{"compound": "HfZrCTe", "space_group": "P63mc", "system": "P substituting for Te, 1 in 8", "method": "r2SCAN+D3(BJ)", "near-Fermi-level density of states (DOS, window half-width ≈ 0.4 eV) [states/eV per atom]": 0.204}
{"compound": "tetragonal Ti₃PtO", "space_group": "I4/mcm", "method": "r2SCAN-L", "near-Fermi-level density of states (DOS, window half-width ≈ 0.4 eV) [states/eV per atom]": 0.957}